compound	space group	functional	remark	result
Pt2MnTi	I4/mmm	LDA	-	magnetic moment 0.82 Bohr magnetons per atom
NiMnTaTi	F-43m	r²SCAN	-	V/N 13.7 A^3/atom
GaCuBeS3	Cm	r²SCAN+SOC	doubtful	directionally averaged hole effective mass (harmonic mean) 1.171 m₀
InSc5Hf3	Imm2	rev-vdW-DF2	doubtful: it includes the strain energy of another functional's geometry	E_mix (ref. Sc8In and Hf8In, both I4/mmm) 20.07 meV per atom
Pt2HfCa	P4/mmm	WC	-	theoretical band gap 0.00 eV
TiSiC2	R3m	PBEsol on HSE06 bands + spin-orbit coupling	-	directionally averaged hole mobility at 300 K 50.77 cm²/Vs; μ_h in the basal plane at 300 K 35.63 cm²/Vs; out-of-plane (c-axis) hole mobility at 300 K 81.03 cm²/Vs
molybdenum diarsenide (MoAs2)	Pa-3	LDA	doubtful: it includes the strain energy of another functional's geometry	energy per atom referenced to the C2/m structure 763.5 meV per atom
RuCrZrMo	P4mm	HSE06	without LO-TO splitting	maximum zone-center phonon frequency (no LO-TO splitting) 321 cm⁻¹